Calculated properties

Task: estimate the r²SCAN+U result for Sr4NiTaO8 (Cmmm).
Answer: Pugh ratio (K/G) 2.33, longitudinal wave velocity 5.71 km/s, speed of sound (transverse waves) 2.98 km/s, average speed of sound 3.34 km/s, Debye temperature θD 415 K and κL,min 1.1 W/m-K

Q: What does r2SCAN give for Ir3Zr4 (#166) (remark: metallic, and in good metals electrons carry most of the heat)?
A: The Pugh ratio (K/G) is 3.25, the longitudinal wave velocity is 4.60 km/s, the speed of sound (transverse waves) is 2.15 km/s, the average speed of sound is 2.42 km/s, the Debye temperature θD is 267 K and the κL,min is 0.68 W/m-K.

Task: estimate the r2SCAN result for La4O4S3 (#38).
Answer: Pugh ratio (K/G) 2.25, longitudinal wave velocity 5.03 km/s, speed of sound (transverse waves) 2.65 km/s, average speed of sound 2.97 km/s, Debye temperature θD 325 K and κL,min 0.78 W/m-K

Task: estimate the r2SCAN result for AgLa6Ru2 (#12) (remark: metallic, and in good metals electrons carry most of the heat).
Answer: Pugh ratio (K/G) 2.32, longitudinal wave velocity 3.00 km/s, speed of sound (transverse waves) 1.57 km/s, average speed of sound 1.75 km/s, Debye temperature θD 172 K and κL,min 0.37 W/m-K

Q: What does r2SCAN give for O13Te6Zn (#148)?
A: The Pugh ratio (K/G) is 1.59, the longitudinal wave velocity is 3.84 km/s, the speed of sound (transverse waves) is 2.25 km/s, the average speed of sound is 2.49 km/s, the Debye temperature θD is 305 K and the κL,min is 0.78 W/m-K.

Q: What does r2SCAN give for PtScZn11 (#12) (remark: metallic, and in good metals electrons carry most of the heat)?
A: The Pugh ratio (K/G) is 2.37, the longitudinal wave velocity is 4.51 km/s, the speed of sound (transverse waves) is 2.35 km/s, the average speed of sound is 2.63 km/s, the Debye temperature θD is 318 K and the κL,min is 0.85 W/m-K.

Task: estimate the r2SCAN result for GeNiSiZr2 (#12) (remark: metallic, and in good metals electrons carry most of the heat).
Answer: Pugh ratio (K/G) 2.08, longitudinal wave velocity 6.10 km/s, speed of sound (transverse waves) 3.30 km/s, average speed of sound 3.68 km/s, Debye temperature θD 432 K and κL,min 1.1 W/m-K

Q: What does r2SCAN give for LaNi4Sn2Y (#187) (remark: metallic, and in good metals electrons carry most of the heat)?
A: The Pugh ratio (K/G) is 2.16, the longitudinal wave velocity is 4.14 km/s, the speed of sound (transverse waves) is 2.22 km/s, the average speed of sound is 2.48 km/s, the Debye temperature θD is 277 K and the κL,min is 0.67 W/m-K.